Computed values

HfCl4/Pt(111), clean surface, adsorbed as the whole molecule, 0.94 per square nanometre
functional: rev-vdW-DF2
shortest bond from adsorbate Hf to surface Pt: 2.55 Å

a shorted capacitor of tetragonal (P4mm) BaTiO3 (001) between RuO2-ended SrRuO3(001) electrodes, 17 cation planes thick, ending in BaO, cubic perovskite SrRuO3 strained to fit the film, abrupt single-domain model, with Sr in place of all the outermost cations at its top interface, at the top electrode
functional: r²SCAN+rVV10
remark: this method missed its lab check; sensitive to spin; includes any change in the interface's bonding
change in the electron barrier on polarization switching (pointing away from the electrode minus toward it): 0.80 eV
change in the electron barrier on polarization switching (pointing away from the electrode minus toward it, scaled to a thick film): 1.40 eV
effective screening length: 0.180 Å